Crystal  Symmetry  Case  Method  Result
WMoSSe3  Cm  sheet, 2 layers  PBE+D3(BJ)  mean nearest-neighbour (NN) spacing 2.469 angstrom; separation of the outermost nuclei along the surface normal 9.710 angstrom; average layer-to-layer distance 6.304 angstrom
ordered In0.8Al0.2P  I-4  As_P (next to 4 In), 1-in-15 replacement  DFT-PBEsol  a-axis length 9.173 angstrom; lattice constant c 5.806 angstrom; average bond length at the dopant site (4 nearest neighbors) 2.603 angstrom; volume change per atom 0.680 %
B2 RuAl  Pm-3m  (110) surface, 8.5 Å film  r²SCAN+D3(BJ)+SOC  DOS within ~0.2 eV of EF 0.816 states/eV per atom
ordered CdTe0.5Se0.5  P-4m2  -  Stillinger-Weber (force field)  elastic Debye temperature θD 216.5 K